{"compound": "triclinic ZnCuBa3Li3Ge2SiS12", "space_group": "P1", "system": "P incorporated on the S sublattice (PS)", "method": "the study of a defect (r2SCAN, along one configuration coordinate)", "Huang–Rhys parameter S of the defect center": 10.1}
{"compound": "PbNi19O20", "space_group": "P4/nmm", "method": "r2SCAN+U", "E_form [eV/atom]": -1.21}
{"compound": "cubic Pd2Zr3LiN", "space_group": "Fd-3m", "method": "a learned potential, on slabs that it relaxed and DFT didn't", "area-weighted surface energy of the Wulff shape (MLIP-relaxed slabs, no DFT relaxation) [J/m^2]": 1.74, "area fraction of the dominant facet family in the Wulff shape (MLIP-relaxed slabs, no DFT relaxation) [%]": 69, "equilibrium crystal shape (ECS) flatness (slabs relaxed by ML potential, not DFT)": 1, "elongation of the Wulff polyhedron based on surface slabs relaxed by a machine-learned force field instead of DFT": 1, "ECS sphericity from MLFF-relaxed slabs without DFT relaxation": 0.93}
{"compound": "cubic Ga3Pt8Y3", "space_group": "Pm-3m", "method": "r2SCAN meta-GGA", "E_form [eV/atom]": -0.81}